DFT results

With PBEsol ΔSCF on r²SCAN geometries, we obtain for the Zr$_{Y}$-Zr$_{Y}$ complex in cubic yttrium oxide (charge 0, on the Y site with 6 O at 2.25 to 2.33 Å, atom: Zr with 6 O at 2.11 to 2.43 Å, part of the defect) (remark: such values missed their lab check, which had only other elements) a Zr 3d core-level shift with respect to Zr_Y in the +1 charge state of -1.21 eV.

With r²SCAN ΔSCF on HSE06 geometries, we obtain for a Zr atom (bonded to 1 H at 2.04 Å and 6 O at 2.05 to 2.28 Å; bonded to the added H; 1.4 Å into the orthorhombic Hf0.5Zr0.5O2 from the interface) at an O vacancy with added 2 H (charge 0; 0.3 Å into the amorphous SiO2 from the interface) in a stack of orthorhombic Hf$_{0.5}$Zr$_{0.5}$O$_{2}$(100) slab supported on non-crystalline SiO$_{2}$ (remark: atoms' shifts narrowly missed their lab check; one small model of the interface; the alloy is an ordered stand-in; atoms move off their sites) a defect-induced shift in the Zr 3d binding energy of the same atom of -0.14 eV.

Calculations on a Zr atom (bonded to 6 O at 2.00 to 2.64 Å and 1 Al at 2.89 Å; 1.8 Å from the defect's centre; 0.3 Å into the amorphous ZrO2 from the interface) at an O vacancy (charge 0; 0.5 Å into the amorphous Al2O3 from the interface) in a stack of non-crystalline ZrO$_{2}$ layer over a non-crystalline Al$_{2}$O$_{3}$ underlayer with r²SCAN ΔSCF on HSE06 geometries (remark: atoms' shifts narrowly missed their lab check; one small model of the interface) yield a Zr 3d BE shift (reference: mean peak position inside the amorphous ZrO$_{2}$, defect absent) of -0.38 eV.